Calculated properties

Crystal  Symmetry  Case  experiment  Functional  Remark  Result
GeSeTe  P3m1  -  -  optB88-vdW  -  lowest optical-branch frequency at the BZ center (negative for an imaginary mode) 100.6 cm⁻¹
SbSc3Se6  P21/m  -  -  PET-OMat-S+D3(BJ) (machine-learned potential)  -  lowest optical-branch frequency at the BZ center (negative for an imaginary mode) 35.87 cm⁻¹
orthorhombic TaW₃Pt₂  Cmmm, #65  -  -  DFT-PBEsol  -  lowest optical-branch frequency at the BZ center (negative for an imaginary mode) 48.62 cm⁻¹
monoclinic InSeS  C2/m, #12  -  -  DFT (LDA)  -  lowest optical-branch frequency at the BZ center (negative for an imaginary mode) 53.65 cm⁻¹
Mg2LuWO6  C2/m  -  -  PET-OMAD-S (machine-learned potential)  -  lowest optical-branch frequency at the BZ center (negative for an imaginary mode) -49.37 cm⁻¹
tetragonal K₂ZrF₄Br₂  I4/mmm, #139  -  -  SevenNet-0 (machine-learned potential)  -  lowest optical-branch frequency at the BZ center (negative for an imaginary mode) 39.82 cm⁻¹
tetragonal Ni₂PdAl  P4/mmm, #123  -  -  EAM (force field)  -  lowest optical-branch frequency at the BZ center (negative for an imaginary mode) 126.9 cm⁻¹
orthorhombic CrPt₃As₂  Ibam, #72  -  -  DFT-PBEsol  not the ground state  lowest optical-branch frequency at the BZ center (negative for an imaginary mode) -26.99 cm⁻¹
orthorhombic NaH₆PO₆  P2₁2₁2₁, #19  -  refractive index 1.4629 (orthorhombic, single listed value)  DFT-r2SCAN  -  lowest optical-branch frequency at the BZ center (negative for an imaginary mode) 61.94 cm⁻¹; direction-averaged optical dielectric constant 2.163; mean long-wavelength refractive index 1.471
tetragonal ordered GaAs₀.₂Sb₀.₈  I4̄, #82  -  -  DFT-PBEsol  -  lowest optical-branch frequency at the BZ center (negative for an imaginary mode) 67.74 cm⁻¹
rhombohedral AuScO₂  R3̄m, #166  -  -  SevenNet-l3i5+D3(BJ) (machine-learned potential)  -  lowest optical-branch frequency at the BZ center (negative for an imaginary mode) 101.4 cm⁻¹
triclinic C₄H₄O₂  P1̄, #2  at 4 GPa  -  r2SCAN+D3(BJ)  -  lowest optical-branch frequency at the BZ center (negative for an imaginary mode) 100.2 cm⁻¹
tetragonal CuGa₂PSe₂  I4̄m2, #119  -  -  DFT (LDA)  -  lowest optical-branch frequency at the BZ center (negative for an imaginary mode) 61.91 cm⁻¹
trigonal MgZn₅Te₆  P3m1, #156  -  -  SevenNet-0 (machine-learned potential)  -  lowest optical-branch frequency at the BZ center (negative for an imaginary mode) 22.20 cm⁻¹
monoclinic In₂BP₂As  Cm, #8  -  -  DFT-PBEsol  -  lowest optical-branch frequency at the BZ center (negative for an imaginary mode) 46.52 cm⁻¹
tetragonal ordered W₀.₅Mo₀.₅Pt  P4/mmm, #123  -  -  SevenNet-l3i5 (machine-learned potential)  -  lowest optical-branch frequency at the BZ center (negative for an imaginary mode) 75.58 cm⁻¹
monoclinic TaCu  P2₁/m, #11  -  -  DFT-PBEsol  doubtful: it relaxed to a cell whose proportions differ from the given one's by over 8%  lowest optical-branch frequency at the BZ center (negative for an imaginary mode) 93.74 cm⁻¹
trigonal KGeBiI₆  P312, #149  -  -  DFT-PBEsol  -  lowest optical-branch frequency at the BZ center (negative for an imaginary mode) 11.84 cm⁻¹; direction-averaged optical dielectric constant 5.298; mean long-wavelength refractive index 2.302
C2H16Ga9N  P21  -  -  rVV10  -  lowest optical-branch frequency at the BZ center (negative for an imaginary mode) 21.46 cm⁻¹
TiPt4Cu  F-43m  -  -  DFT-r2SCAN  -  lowest optical-branch frequency at the BZ center (negative for an imaginary mode) -75.94 cm⁻¹
hcp In  P63/mmc  -  -  DFT-r2SCAN  -  lowest optical-branch frequency at the BZ center (negative for an imaginary mode) 33.32 cm⁻¹
triclinic C₄H₆Cl₁₀Si₄  P1̄, #2  -  -  r2SCAN+D3(BJ)  -  lowest optical-branch frequency at the BZ center (negative for an imaginary mode) 35.60 cm⁻¹
Y2Pt3PdCd2  P3m1  -  -  DFT-PBEsol  -  lowest optical-branch frequency at the BZ center (negative for an imaginary mode) 52.28 cm⁻¹
orthorhombic GeClF₃  Cmc2₁, #36  at 4 GPa  -  r2SCAN+D3(BJ)  -  lowest optical-branch frequency at the BZ center (negative for an imaginary mode) -44.76 cm⁻¹
tetragonal MgCu₂F₈  I422, #97  -  -  PET-MAD-S 1.6 (machine-learned potential)  -  lowest optical-branch frequency at the BZ center (negative for an imaginary mode) 59.46 cm⁻¹
Hg2ZnTe3  I4/mmm  -  -  MACE-MPA-0 (machine-learned potential)  -  lowest optical-branch frequency at the BZ center (negative for an imaginary mode) -61.11 cm⁻¹
orthorhombic ordered Ba₀.₅Ca₀.₅TiO₃  Pmm2, #25  -  -  MACE-MPA-0+D3(BJ) (machine-learned potential)  -  lowest optical-branch frequency at the BZ center (negative for an imaginary mode) -48.37 cm⁻¹
Pt6InAl  P4/mmm  -  -  DFT-PBEsol  -  lowest optical-branch frequency at the BZ center (negative for an imaginary mode) 73.56 cm⁻¹
CdHg4Se2Te3  I-4m2  -  -  Stillinger-Weber (force field)  -  lowest optical-branch frequency at the BZ center (negative for an imaginary mode) 31.92 cm⁻¹
orthorhombic ordered ZnS₀.₂₅Se₀.₅Te₀.₂₅  Pmm2, #25  at 4 GPa  -  DFT-PBEsol  -  lowest optical-branch frequency at the BZ center (negative for an imaginary mode) 44.08 cm⁻¹
rhombohedral SrTiH₄  R3̄m, #166  -  -  vdW-DF3-opt2  -  lowest optical-branch frequency at the BZ center (negative for an imaginary mode) 124.7 cm⁻¹
monoclinic P₂TeSeS  C2/m, #12  -  -  PET-OMat-S+D3(BJ) (machine-learned potential)  -  lowest optical-branch frequency at the BZ center (negative for an imaginary mode) 18.02 cm⁻¹